First-principles data

Compound  Symmetry  Functional  Result
NaBaNb2O6  Cmmm  r²SCAN  a-axis length 8.051 Å; b lattice parameter 8.051 Å; unit cell dimension c 4.038 Å
CuMn2S4  Fd-3m  HSE06  max. atomic spin moment m_s 3.680 Bohr magnetons
InAlI4  P21/m  r²SCAN+rVV10  a-axis length 7.074 Å; b lattice parameter 11.67 Å; unit cell dimension c 12.00 Å
Hf3ZrO8  Pm  MACE-MPA-0 (machine-learned potential)  v_t (polycrystal) 2.850 km s⁻¹; Debye temperature derived from elastic moduli 438.5 K